Compound, Method, Remark, Energy required to form a Nb vacancy [eV], Self-interstitial formation energy E_f^SIA of Nb [eV]
Nb self-diffusion in bulk bcc Nb, DFT (PBEsol), the same calculation in r2SCAN missed its lab check, 2.87, 4.25